Calculated properties

| crystal | case | theory | remark | Ta Bader charge (ground state) [e] | final-state Bader charge of Ta, including the core-hole charge [e] | range of initial-state Ta 4f7/2 core-level shifts among like atoms (max − min) [eV] |
|---|---|---|---|---|---|---|
| bare cubic TaN(100), distorted | surface Ta atom (bonded to H and 5 N; 0.5 Å below the adsorbate-free surface's top heavy atom; one of 3 alike) beside reacted trisilylamine (split into SiH2 (on N and Ta), 3 × H (on Ta) and H4NSi2 (on N and Ta)), coverage 0.65 per nm² | r2SCAN on r2SCAN+rVV10 geometries | the thin slab distorts; the surface is metastable, as it has a lower form; other products may be lower | 1.88 | 1.34 | 0.36 |